Calculated properties

compound	system	theory	result
first transition state in the aqueous cleavage of the Ge-O bond of Ge(OH)3-OSi(OH)3 (a cluster model of SiGe's oxide) by HF	3 further explicit waters, etchant at 1 mol/L, associative path; at this point: Ge-F forms	B3LYP-D4/C-PCM	Ge(central)–O(leaving) bond length 1.774 Å; abs(ν$_{imag}$) 132 cm^-1; d(Ge–F) of the forming bond 2.404 Å; angle between the incoming and leaving groups at the reaction center 82 °
third intermediate in the aqueous cleavage of the Ge-O bond of Ge(OH)F2-OGe(OH)3 (a cluster model of GeO2) by H3PO4	3 further explicit waters, etchant at 1 mol/L, associative path; at this point: adduct	B3LYP-D4/C-PCM	Ge(central)–O(leaving) bond length 2.038 Å
first transition state in the aqueous cleavage of the Ge-O bond of Ge(GeH3)3-OH (a cluster model of germanium) by HF2⁻	3 further explicit waters, etchant at 1 mol/L, associative path; at this point: Ge-F forms and 2 H transfers	B3LYP-D4/C-PCM	Ge(central)–O(leaving) bond length 2.090 Å; abs(ν$_{imag}$) 969 cm^-1; d(Ge–F) of the forming bond 2.150 Å; angle between the incoming and leaving groups at the reaction center 178 °
second transition state in the aqueous cleavage of the Ge-O bond of Ge(OH)3-OGe(OH)3 (a cluster model of GeO2) by HF2⁻ with NH4⁺	3 further explicit waters, etchant at 1 mol/L, its parts already together, associative path; at this point: H transfer	B3LYP-D4/C-PCM	Ge(central)–O(leaving) bond length 1.950 Å; abs(ν$_{imag}$) 141 cm^-1
first intermediate of Ge–O bond scission in GeF$_3$-OGe(OH)$_3$ (GeO$_2$ cluster model) by HF in water	3 further explicit waters, etchant at 1 mol/L, associative path; at this point: adduct	B3LYP-D4/C-PCM	Ge(central)–O(leaving) bond length 1.775 Å
gaseous Ge(OMe)4	name: tetramethoxygermane	ωB97X-D3(BJ)	center-to-ligand Ge-O separation 1.753 Å; minimum O-Ge-O angle 107 °; maximum O-Ge-O angle 114 °
first intermediate of Ge–O bond scission in Ge(OH)$_3$-OGeH$_3$ (GeO$_2$ cluster model) by HF in water	3 further explicit waters, etchant at 1 mol/L, associative path; at this point: adduct	B3LYP-D4/C-PCM	Ge(central)–O(leaving) bond length 1.868 Å; d(Ge–F) of the new bond 1.892 Å; entering group–reaction centre–leaving group bond angle 179 °
the fourth transition state in the aqueous cleavage of the Ge-O bond of GeCl3-OGeH3 (a cluster model of GeO2) by HF with H3O⁺	3 further explicit waters, etchant at 1 mol/L, its parts already together, associative path; at this point: Ge-O breaks and H transfer	B3LYP-D4/C-PCM	Ge(central)–O(leaving) bond length 2.904 Å; abs(ν$_{imag}$) 298 cm^-1
second transition state in the aqueous cleavage of the Ge-O bond of Ge(OH)F2-OGe(OH)3 (a cluster model of GeO2) by H2O2 (keeping its O-O bond)	3 further explicit waters, etchant at 1 mol/L, associative path; at this point: Ge-O forms	B3LYP-D4/C-PCM	Ge(central)–O(leaving) bond length 1.791 Å; abs(ν$_{imag}$) 66 cm^-1; d(Ge–O) of the forming bond 2.651 Å; angle between the incoming and leaving groups at the reaction center 73 °
aqueous-phase GeH$_2$(SiH$_3$)-OH	reactant state, dash marks the bond to be attacked	B3LYP-D4/C-PCM	Ge(central)–O(leaving) bond length 1.836 Å
second intermediate in the aqueous cleavage of the Ge-O bond of GeCl(OH)2-OGeH3 (a cluster model of GeO2) by F⁻	3 further explicit waters, etchant at 1 mol/L, associative path; at this point: adduct	B3LYP-D4/C-PCM	Ge(central)–O(leaving) bond length 1.836 Å; d(Ge–F) of the new bond 1.841 Å; entering group–reaction centre–leaving group bond angle 95 °
first intermediate in the aqueous cleavage of the Ge-O bond of Ge(OGeH3)(OH)2-OGeH3 (a cluster model of GeO2) by water	3 further explicit waters, in pure water, associative path; at this point: adduct	B3LYP-D4/C-PCM	Ge(central)–O(leaving) bond length 1.811 Å
GeO$_2$ model cluster GeCl$_2$(OH)-OGeH$_3$ at the second transition state of its germanium–oxygen bond scission by HF in aqueous medium	3 further explicit waters, etchant at 1 mol/L, associative path; at this point: H transfer	B3LYP-D4/C-PCM	Ge(central)–O(leaving) bond length 1.840 Å; abs(ν$_{imag}$) 284 cm^-1
the first transition state in the aqueous cleavage of the Ge-O bond of Ge(OH)3-OGeH3 (a cluster model of GeO2) by HF2⁻	3 further explicit waters, etchant at 1 mol/L, associative path; at this point: Ge-F forms	B3LYP-D4/C-PCM	Ge(central)–O(leaving) bond length 1.774 Å; abs(ν$_{imag}$) 118 cm^-1; d(Ge–F) of the forming bond 2.371 Å; angle between the incoming and leaving groups at the reaction center 81 °
the second transition state in the aqueous cleavage of the Ge-O bond of GeH2(SiH3)-OH (a cluster model of SiGe) by HF2⁻	3 further explicit waters, etchant at 1 mol/L, associative path; at this point: 2 H transfers	B3LYP-D4/C-PCM	Ge(central)–O(leaving) bond length 2.023 Å; abs(ν$_{imag}$) 352 cm^-1
second transition state in the aqueous cleavage of the Ge-O bond of Ge(OH)2F-OSiH3 (a cluster model of SiGe's oxide) by HCl	3 further explicit waters, etchant at 1 mol/L, its parts already together, associative path; at this point: H transfer	B3LYP-D4/C-PCM	Ge(central)–O(leaving) bond length 1.955 Å; abs(ν$_{imag}$) 417 cm^-1
fourth transition state in the aqueous cleavage of the Ge-O bond of GeCl2(OH)-OGeH3 (a cluster model of GeO2) by OH⁻	3 further explicit waters, etchant at 1 mol/L, associative path; at this point: Ge-O breaks	B3LYP-D4/C-PCM	Ge(central)–O(leaving) bond length 2.806 Å; abs(ν$_{imag}$) 69 cm^-1
third transition state in the aqueous cleavage of the Ge-O bond of Ge(OH)3-OH by H2O2 (keeping its O-O bond)	3 further explicit waters, etchant at 1 mol/L, associative path; at this point: Ge-O breaks	B3LYP-D4/C-PCM	Ge(central)–O(leaving) bond length 2.755 Å; abs(ν$_{imag}$) 65 cm^-1
gaseous GeO2⁻	doublet, anion of: germanium dioxide	ωB97X-D3(BJ)	center-to-ligand Ge-O separation 1.686 Å; θ(O–Ge–O) 132 °
third transition state in the aqueous cleavage of the Ge-O bond of Ge(OH)3-OGeH3 (a cluster model of GeO2) by F⁻	3 further explicit waters, etchant at 1 mol/L, associative path; at this point: Ge-O breaks	B3LYP-D4/C-PCM	Ge(central)–O(leaving) bond length 2.589 Å; abs(ν$_{imag}$) 38 cm^-1
first transition state in the aqueous cleavage of the Ge-O bond of GeH3-OH by H3PO4	3 further explicit waters, etchant at 1 mol/L, associative path; at this point: Ge-O forms and 2 H transfers	B3LYP-D4/C-PCM	Ge(central)–O(leaving) bond length 1.911 Å; abs(ν$_{imag}$) 634 cm^-1; d(Ge–O) of the forming bond 2.810 Å; angle between the incoming and leaving groups at the reaction center 166 °
third transition state in the aqueous cleavage of the Ge-O bond of Ge(OH)3-OSi(OH)3 (a cluster model of SiGe's oxide) by H3PO4	3 further explicit waters, etchant at 1 mol/L, associative path; at this point: Ge-O breaks	B3LYP-D4/C-PCM	Ge(central)–O(leaving) bond length 2.437 Å; abs(ν$_{imag}$) 75 cm^-1
the second intermediate in the aqueous cleavage of the Ge-O bond of GeCl(OH)2-OGeH3 (a cluster model of GeO2) by H3PO4	3 further explicit waters, etchant at 1 mol/L, associative path; at this point: adduct	B3LYP-D4/C-PCM	Ge(central)–O(leaving) bond length 1.986 Å
gaseous Ge(O)Me2⁺	doublet, cation of: dimethyloxogermanium	ωB97X-D3(BJ)	r(Ge-O) 1.737 Å; center-to-ligand Ge-C separation 1.909 Å; θ(C–Ge–C) 133 °; minimum C-Ge-O angle 113 °; max. bond angle C-Ge-O 114 °